Computed values

Y₆Fe (Pnma)
functional: r²SCAN
average QTAIM atomic volume of Y: 28.7 Å^3
average QTAIM atomic volume of Fe: 39.1 Å^3

TlAgTeO₃ (Iba2)
functional: r2SCAN+rVV10
average QTAIM atomic volume of Tl: 25.0 Å^3
average QTAIM atomic volume of Ag: 18.4 Å^3
average QTAIM atomic volume of Te: 19.4 Å^3
average QTAIM atomic volume of O: 13.8 Å^3

Sc₂Zr (Cmcm)
functional: r²SCAN
average QTAIM atomic volume of Sc: 16.1 Å^3
average QTAIM atomic volume of Zr: 40.2 Å^3

Mg₂Rh₃Sb (P3̄m1)
functional: r²SCAN
average QTAIM atomic volume of Mg: 5.1 Å^3
average QTAIM atomic volume of Rh: 21.2 Å^3
average QTAIM atomic volume of Sb: 17.7 Å^3

Y₂Zr₂O₇ (C2/m)
functional: r²SCAN
average QTAIM atomic volume of Y: 13.4 Å^3
average QTAIM atomic volume of Zr: 11.7 Å^3
average QTAIM atomic volume of O: 18.5 Å^3

YNiRh₂B (P4/mmm)
functional: r²SCAN
average QTAIM atomic volume of Y: 13.3 Å^3
average QTAIM atomic volume of Ni: 13.2 Å^3
average QTAIM atomic volume of Rh: 17.9 Å^3
average QTAIM atomic volume of B: 7.1 Å^3

Mg3Zr2Pt2 (R-3m)
functional: r²SCAN
average QTAIM atomic volume of Mg: 7.0 Å^3
average QTAIM atomic volume of Zr: 16.3 Å^3
average QTAIM atomic volume of Pt: 42.3 Å^3

BaWO₄ (P2₁/m)
functional: r²SCAN
average QTAIM atomic volume of Ba: 23.1 Å^3
average QTAIM atomic volume of W: 9.3 Å^3
average QTAIM atomic volume of O: 14.3 Å^3

HfTi₂ (P6̄2m)
functional: r²SCAN
average QTAIM atomic volume of Hf: 24.2 Å^3
average QTAIM atomic volume of Ti: 16.2 Å^3

ZrS₂ (P6₃mc)
functional: r2SCAN+rVV10
average QTAIM atomic volume of Zr: 12.3 Å^3
average QTAIM atomic volume of S: 28.6 Å^3

Ni7GeP2 (I4/mmm)
functional: r²SCAN
average QTAIM atomic volume of Ni: 10.8 Å^3
average QTAIM atomic volume of Ge: 13.0 Å^3
average QTAIM atomic volume of P: 12.9 Å^3

AgGa₄Bi (C2/m)
functional: r²SCAN
average QTAIM atomic volume of Ag: 19.9 Å^3
average QTAIM atomic volume of Ga: 19.1 Å^3
average QTAIM atomic volume of Bi: 30.6 Å^3